Calculated properties

Calculations on YSc3S6 in Cm, #8 with rVV10 (remark: doubtful) yield a conduction-band effective mass of 0.67 m_0.